Q: What does r2SCAN+rVV10 give for a single H adatom on bare β-Si3N4(0001) (remark: the surface is metastable, as it has a lower form)?
A: The d_min(adatom–N) at the lowest-energy adsorption site is 1.01 angstrom, the z_ad − z_top(clean) at the lowest-energy site is 0.53 angstrom, the QTAIM (Bader) charge at the minimum-energy site is 0.40 e and the adatom local spin magnetic moment, magnitude, by Hirshfeld analysis at the energetically most favourable site is 0.00 μ_B.

Q: What does r2SCAN+rVV10 give for a single Fe atom adsorbed on clean TiN(100)?
A: The d_min(adatom–N) at the lowest-energy adsorption site is 1.86 angstrom, the z_ad − z_top(clean) at the lowest-energy site is 1.77 angstrom, the QTAIM (Bader) charge at the minimum-energy site is -0.07 e and the adatom local spin magnetic moment, magnitude, by Hirshfeld analysis at the energetically most favourable site is 3.54 μ_B.